Formula  Space group  Case  Method  Result
monoclinic Co2Fe8Ge  C2/m, #12  -  r²SCAN  maximum local magnetic moment 2.86 Bohr magnetons; saturation magnetic polarisation Js 2.24 T; abs(P(EF)) 35 %; energy change from FM to the most stable non-FM ordering 62 meV per magnetic atom
Cd3Te2S  P3m1  -  r2SCAN+rVV10  mean atomic volume 31 Å3/atom
C15b HfNi5(111)  -  -  r²SCAN  surface energy 2.4 J m-2
hexagonal Mn2Zr(11-22)  P63/mmc, #194  -  r²SCAN  surface energy 2.0 J m-2
Ta2MnFe3  P63/mmc  (10-13) surface  r²SCAN  surface energy 2.8 J m-2
ZrNiGa  P-62m  -  r2SCAN+DMFT at 600 K with a fixed double counting, paramagnetic  charge gap of the paramagnetic DMFT solution 0.0 eV; m*/m_DFT from DMFT 1.10; Sommerfeld coefficient γ per formula unit from DMFT 2.3 mJ/(mol K²); largest equal-time local moment ⟨m_z²⟩^(1/2) from dynamical mean-field theory (DMFT) 1.03 Bohr magnetons; largest long-time local moment (z component, paramagnetic DMFT) 0.10 Bohr magnetons
cubic As7Mg6Ni16(110)  Fm-3m, #225  no spin  r²SCAN  surface energy 1.3 J m-2
rhombohedral B6P  R-3m, #166  -  r²SCAN  mean atomic volume 9 Å3/atom